Simulation summary

amorphous In-Ga-Zn oxide (In:Ga:Zn = 4:2:3), O atom (bonded to 2 In and 2 Zn; 3.91 Å from the defect) at an O vacancy holding one H (charge -1; as H on metal; the missing O was bonded to 2 In and 2 Ga; nearest metals In at 1.5 Å, Zn at 1.7 Å, In at 2.3 Å, Ga at 2.8 Å and Ga at 3.7 Å); r²SCAN (remark: such values missed their lab check; a learned potential made the glass; metals trap two of the electrons, and in HSE06 such forms are almost never as stable as charge +1); ¹⁷O quadrupolar coupling constant C_Q 2.61 MHz; ηQ 0.34
ionizing electron–TiCl(NH₃) collision in the gas phase that yields the TiCl cation, a neutral NH₃ fragment and 2 free electrons; PBE0-D3(BJ)//ωB97X-D3(BJ) (remark: not checked against measurements; a ground state's spin is unsure); thermochemical threshold at 0 K 8.17 eV
zinc-blende Si₀.₅Ge₀.₅ (space group F4̄3m, no. 216), Pt(Si), an ordered alloy, in its lowest form at each charge; r²SCAN (remark: the same atoms are lower as another defect; the spin is unsure; not checked against measurements); defect relaxation volume for q = 0 1.0 Å^3; biaxial strain coefficient of the defect formation energy ((001) plane, tensile positive), lowest value over all orientations, charge state 0 -79 meV/%; maximum dE_f/dε over defect orientations for biaxial tensile strain in the (001) plane, charge state 0 137 meV/%; dE_f/dε for uniaxial stress ∥ [110] (ε > 0 in tension, q = 0, min. over orientations) -38 meV/%; dE_f/dε for uniaxial stress ∥ [110] (ε > 0 in tension, q = 0, max. over orientations) 66 meV/%
first transition state in the aqueous oxidation of the Si-H bond of Si(SiH3)(SnH3)(OH)-H (a cluster model of SiGeSn) by peracetic acid, 3 further explicit waters, etchant at 1 mol/L, multistep oxidation; at this point: Si-O forms and 2 H transfers; B3LYP-D4/C-PCM; interatomic distance r(Si-H) for the bond to the departing group 1.487 Å; modulus of the imaginary frequency ωi 526 cm^-1; forming Si–O bond distance 2.023 Å; angle θ between the incipient bond and the bond to the leaving group (LG) 76 degrees
gas-phase dissociative electron attachment e⁻ + MoO2Cl(OEt) → MoO2(OEt)⁻ + Cl; B2GP-PLYP-D3(BJ)//ωB97X-D3(BJ) (remark: not checked against measurements); thermochemical threshold at 0 K 2.73 eV
cyclo[CCHCH(O)CHCH] adsorbed on Ru(10-11); rev-vdW-DF2; minimum bond length from adsorbed-species oxygen to surface ruthenium 1.94 Å; minimum bond length from adsorbed-species carbon to surface ruthenium 2.03 Å; O–C bond length in the adsorbate 1.41 Å; length of the longest C-C bond within the adsorbed species 1.54 Å
amorphous InGaZnO₄ surface with OH at an areal density of 6.9 nm⁻², O atom (bonded to 2 O) of intact adsorbed O3, coverage 0.86 per nm²; PBEsol ΔSCF on r2SCAN+rVV10 geometries (remark: its lab check passed, but had no case like this; one small patch, and a learned potential made the glass; the surface is metastable, as it has a lower form; a bond of the surface opens; less sure, as electrons probably drifted into a level that the hole pulls down); O 1s binding energy (referenced to the vacuum level of the adsorbate-free surface, calibrated to one measured line) 539.70 eV; ΔEB(O 1s) relative to the substrate line 5.06 eV
N-Ga3 dangling bond near the polar GaN/SiO₂ interfaces, 1.0 Å into the GaN from interface 2, the N face, (000-1), of GaN against SiO2, total charge 0, reaction: N• + H2 → N-H + H; RPBE (remark: one path at one site in one model; the reactants have a lower arrangement; the products have a lower arrangement; not checked against measurements); energy of reaction (final minus initial state) -0.45 eV
perovskite BaTiO3 with 1 Al for Ti and 1 Ta for Ti in 8 formula units, lowest arrangement found, stress-free, space group Cm, pseudocubic axes a ≤ b ≤ c, single domain at 0 K and fixed strain; GGA-PBEsol (remark: the same calculation in r2SCAN+rVV10 missed its lab check; the cell is polar, so this may be a frozen ferroelectric's response); directionally averaged static relative permittivity εr 64.8; static relative permittivity along the a axis 73.5; static permittivity εb 73.5; εc(0) 47.4
a-In–Ga–Zn–O with cation ratio In:Ga:Zn = 10:1:1, In atom (bonded to 5 O and 1 H; to 5 O without the defect; 2.17 Å from the defect) at an O vacancy holding one H (charge +1; as H on metal; the missing O was bonded to 4 In; nearest metals In at 2.2 Å, In at 2.2 Å, In at 2.3 Å, In at 2.3 Å and In at 3.4 Å); r²SCAN (remark: not checked against measurements; a learned potential made the glass; without the cell's charged background, about 0.2 eV higher per unit of positive charge; with the core hole its sign may differ); initial-state contribution to the In 1s binding energy shift from the average over In atoms in the defect-free film 0.40 eV; initial-state In 1s core-level binding energy shift relative to the same atom in the defect-free structure 0.31 eV
Ta impurity in the coherent twin boundary (Σ3 [11̄0](111) symmetric tilt) of FCC Cu, substituting for Cu, 1.51 solute atoms per nm²; PBEsol + Landauer transport (remark: the same calculation in r2SCAN missed its lab check on pure metals' clean boundaries; the solute hardly binds there; the solute's site lies off the boundary plane; may not be converged); change in specific resistance relative to the clean grain boundary 0.375 fΩ m²; Sharvin-corrected specific resistance 0.401 fΩ m²; 1 − T̄ (T̄ = mean electron transmission probability) 30.9 %; G/A (Landauer) 0.7704 ×10¹⁵ S/m²
molybdenum; r2SCAN + SOC + Boltzmann transport; λ_mfp at 295 K, from ρλ/ρe-ph 11.8 nm; electronic mean free path at 295 K, weighted by contribution to the current 13.6 nm
reaction CuHCl(g) + e⁻ → CuCl⁻(g) + H(g); CCSD(T)//ωB97X-D3(BJ) (remark: not checked against measurements); thermochemical threshold at 0 K 0.05 eV
(111) face of Si with one Si–H bond per top-layer atom, ordered monolayer of the alkene C6H12 (Si-H* + R-CH=CH2 → Si-CH2CH2R*, R = butyl), 3.91 molecules per nm², 2 per cell; rev-vdW-DF2 (remark: this kind of calculation missed its lab check; such changes were mostly too negative); coating-induced work function change Δφ from the vacuum level shift under flat-band conditions -0.73 eV
cyclo[CCCHCHCHCHCHCH] adsorbate on IrSi(011) with Si termination (axes b < a < c); rev-vdW-DF2; minimum bond length from adsorbed-species carbon to surface iridium 2.02 Å; minimum bond length from adsorbed-species carbon to surface silicon 1.94 Å; length of the longest C-C bond within the adsorbed species 1.56 Å
titanium disilicide (space group Cmcm, no. 63), migration of a lattice Ti atom into a neighboring V_Ti site, 3.57 Å jump with fractional vector 0, 0, 1; GGA-PBEsol (remark: not checked against measurements); migration barrier 5.81 eV
amorphous HfO2 with 6.7 OH per nm², reaction OH* + Hhfac → hfac* + H2O (Hhfac = hexafluoroacetylacetone (enol)), 1.19 nm² cell; ωB97M-V//r2SCAN+rVV10 (remark: not checked against measurements; one patch of a glass that a learned potential made; other bonds change too); ΔE_rxn (separated reactants → adsorbed products) -2.15 eV; overall energy change of reaction from isolated reactants to isolated products -0.28 eV; desorption energy of the gaseous by-product 1.87 eV
methylated amorphous SiO₂ with 2.8 Si-CH₃/nm² and 1.4 OH/nm² (model of SiOCH), reaction OH* + Si(OH)(OtBu)3 → C12H27O4Si* + H2O (Si(OH)(OtBu)3 = tris(tert-butoxy)(hydroxy)silane), 1.45 nm² cell, gas at 10 Pa; transition-state theory on rev-vdW-DF2//r2SCAN+rVV10 (remark: this method missed its lab check on sticking probabilities; one patch of a glass that a learned potential made; the slab may have a lower form; with estimated vibrations); base-10 logarithm of the unimolecular rate constant from the adsorbed state in s⁻¹ at 250 °C -1.4
Be-doped layered hexagonal ZnO (16.7% of cation sites, layers held flat), stress-free, one quasi-random Zn40Be8O48 cell; GGA-PBEsol (remark: not checked against measurements); cell length a 3.264 Å; c-axis lattice parameter 4.646 Å
PtAl (space group P213), Al vacancy; RPBE + transition-state theory with r2SCAN vibrations (remark: the same calculation in r2SCAN missed its lab check on diffusion in compounds); base-10 logarithm of the defect diffusivity in cm²/s at 300 °C -10.3
gaseous VCl3I, name: trichloroiodovanadium; ωB97M-V//ωB97X-D3(BJ); V-centred 3d character of the orbital holding the additional electron in the structurally relaxed anion 72 %; Cl-centred 3p character of the orbital holding the additional electron in the structurally relaxed anion 18 %; I-centred 5p character of the orbital holding the additional electron in the structurally relaxed anion 8 %; r.m.s. radius of the attached electron's orbital in the geometry-optimised anion 1.5 Å
silicon nitride, struck N lattice atom, β-Si3N4 structure, off the threefold axes, bonded to 3 Si, 182-atom cell at 0 K, kicked along [-0.28 -0.4 0.68 1], 27° from pointing at a bonded neighbour, on a line that passes 0.5 Å from the N atom 2.8 Å ahead, one trajectory after a recoil of 27.1 eV; HSE06 on r2SCAN geometries (remark: not checked against measurements); trajectory's peak potential energy above that of the defect-free crystal 20.40 eV
C (space group Fd-3m), Ni on C's site, net spin 1 μB at charge +1 and 2 μB at charge 0; r²SCAN (remark: the spin is unsure; such energies were too low in their lab check); vertical transition energy for radiative electron capture, initial charge state +1 3.07 eV; vertical absorption energy for exciting an electron from the defect at charge 0 to the conduction band 3.43 eV; Eem for hole capture at q = 0 (vertical, if radiative) 0.93 eV; vertical optical transition energy for hole ionization at q = +1 1.29 eV
gas-phase reaction Ru(EtCp)Et(CO)2 + NH3 → Ru(EtCp)(NH2)(CO)2 + C2H6; transition-state theory on CCSD(T)//PBE0-D3(BJ) (remark: not checked against measurements; the barrier from the reactants' complex may be much higher); log10 of the rate per molecule in s⁻¹ at a co-reactant partial pressure of 100 Pa and 200 °C -24.7; log10 of the rate per molecule in s⁻¹ at a co-reactant partial pressure of 100 Pa and 300 °C -19.9; log10 of the rate per molecule in s⁻¹ at a co-reactant partial pressure of 100 Pa and 400 °C -16.5
EtCpH adsorbed on Ru/Si-terminated CsCl-type RuSi(110), EtCpH: 1-ethylcyclopentadiene; RPBE//rev-vdW-DF2 (remark: the same calculation in rev-vdW-DF2 missed its lab check); adsorption energy, with more negative values meaning stronger binding 0.24 eV; formation energy w.r.t. CH₄(g) + H₂(g) 8.18 eV
InP(001)-2×2:H, reaction GaCH3(g) → GaCH3* (adsorption of a growth species), one H on each dimer, 1.39 nm² cell; r2SCAN+rVV10 (remark: not checked against measurements); energy of the adsorbed system relative to the separated surface and adsorbate -0.98 eV
aqueous Si–O cleavage intermediate of Si(OH)F₂-OSiH₃ (cluster model for SiO₂) with F⁻ as the attacking species, no further explicit waters, etchant at 1 mol/L, associative path; at this point: adduct; ωB97M-V/SMD//B3LYP-D4; Wiberg bond order between the central Si and the leaving O 0.67; IAO atomic charge at the Si centre 2.00 e; IAO-derived partial atomic charge on the O being displaced -1.03 e
Hf-doped anatase TiO₂ (1 Hf replacing Ti per 8 f.u.), (101) film at 0% biaxial strain, space group P-42m, the ideal anatase cell's axes; GGA-PBEsol (remark: not checked against measurements); a-axis length 3.795 Å; length of lattice vector b 3.795 Å; c-axis lattice constant 9.704 Å; Vf.u. 34.93 Å^3
bilayer PtS₂ (antiparallel, midway between AbC AcB and AbC BaC), sites lettered from the bottom, anions in capitals; DFT-LDA (remark: not checked against measurements); E − E(AbC AcB) 30.05 meV per unit cell; interlayer gap Δz between the interfacial atomic planes 2.788 Å
intermediate in the aqueous cleavage of the Zn-O bond of Zn(OH)(H2O)2-OSn(OH)3 (a cluster model of an oxide of In, Ga, Zn or Sn, such as IGZO or ITO) by HF, 3 further explicit waters, etchant at 1 mol/L, a path on which the metal first binds the new group; at this point: with the bond whole and a new group other than water on the metal; ωB97M-V/SMD//B3LYP-D4; Wiberg bond order between the central Zn and the leaving O 0.15; IAO atomic charge at the Zn centre 1.59 e; IAO-derived partial atomic charge on the O being displaced -0.96 e; Zn–F Wiberg index for the newly created bond 0.21
freestanding (100)-oriented antipolar Pbca Hf₀.₅Zr₀.₅O₂ thin film with a thickness of 3 cation layers, indexed on a 10.0 × 5.2 × 5.1 Å cell, Hf and Zr in alternate planes, bare; HSE06 on r2SCAN+rVV10 geometries (remark: not checked against measurements; it may have no barrier to the lower form; only metastable; the k-mesh can miss a band edge); higher of the two faces' vacuum levels minus the valence band edge energy 8.08 eV; IE (lower-E_vac face) 7.85 eV; electron affinity of the surface with the higher vacuum level 3.12 eV; electron affinity of the surface with the lower vacuum level 2.89 eV; calculated band gap (counting any surface states) 4.96 eV
CNC on Ni(111); r2SCAN+rVV10//rev-vdW-DF2 (remark: the same calculation in rev-vdW-DF2 missed its lab check); formation energy relative to CH₄(g), NH₃(g) and H₂(g) 5.11 eV